* ZnAlSbTe (space group R3m), under uniaxial strain of -2% in the [1-100] direction: GGA-PBEsol (remark: doubtful) static dielectric constant 12
* LiSnBr₃ (space group P2₁/m), strained +1.12% in shear between [100] and [010]: GGA-PBEsol static dielectric constant 15
* zinc blende gallium mononitride, strained +3% in shear between [110] and [001]: GGA-PBEsol static dielectric constant 11; vs experimental value: unstrained GaN (zincblende, F-43m): static permittivity = 9.3
* ordered InTe₀.₅S₀.₅ (space group Pmn2₁): r²SCAN static dielectric constant 15
* Mg3Zn2Se5 (space group I-4m2): r2SCAN+D3(BJ) static dielectric constant 8
* tetragonal zircon bismuth vanadium tetraoxide (space group I4₁/amd), +1.6% biaxial strain parallel to (001): GGA-PBEsol (remark: doubtful: two programs disagree under PBEsol) static dielectric constant 54; vs experimental value: unstrained BiVO4 (monoclinic scheelite): static permittivity = 68 (ceramic, at microwave frequency)
* RbSc₂Cl₇ (space group Cmmm): r²SCAN static dielectric constant 13
* BeCdSe₂ (space group Cm), external pressure of 1 GPa: GGA-PBEsol static dielectric constant 10
* LiTiRhPb (space group F-43m): GGA-PBEsol static dielectric constant 36
* CdBi₂HfO₆ (space group R3): r2SCAN+D3(BJ)-ATM static dielectric constant 35
* BaYAgS₂Se (space group Cmcm): r²SCAN static dielectric constant 17
* CsInSe (space group C2/m): GGA-PBEsol (remark: doubtful) static dielectric constant 10
* NaLi₂AcP₂ (space group P-3m1), -4.5% biaxial strain parallel to (0001): r2SCAN+D3(BJ) (remark: doubtful) static dielectric constant 21
* Mg₃HfTi₂Ir₃Ga₃ (space group Imm2): GGA-PBEsol (remark: doubtful) static dielectric constant 37
* Mg2SiO4 (space group Fd-3m), -2.4% biaxial strain in the (001) plane: r²SCAN static dielectric constant 7; vs experimental value: unstrained Mg2SiO4 (forsterite, Pnma): static permittivity = 6.2 (at 1 MHz)
* Ba₂MgCdZn₂Se₆ (space group C2/m), +1.6% biaxial strain parallel to (010): GGA-PBEsol static dielectric constant 17
* Zn₃SSe₂ (space group Cc): r²SCAN static dielectric constant 9
* Zn₂AlGa₃O₈ (space group R-3m): GGA-PBEsol static dielectric constant 11
* Be₂ZnHgS₄ (space group P-42m), +1% biaxial strain parallel to (001): r²SCAN static dielectric constant 10
* RbSrCO₃F (space group P-6m2), -1% biaxial strain parallel to (10-10): GGA-PBEsol static dielectric constant 8
* ordered ZnS₀.₆Te₀.₄ (space group Imm2): GGA-PBEsol (remark: doubtful) static dielectric constant 11
* Li₃PTeSe₃ (space group Cm), -0.75% biaxial strain parallel to (100): GGA-PBEsol static dielectric constant 10
* CsAlS₂ (space group C2/c), under uniaxial strain of +1.6% in the [010] direction: r²SCAN static dielectric constant 7
* SrZnCdF₆ (space group P312), -1% biaxial strain parallel to (0001): GGA-PBEsol static dielectric constant 8